MgZnAlO2(BO3) (Pbam, no. 55); DFT-PBEsol; mean atomic volume 9.1 A^3/atom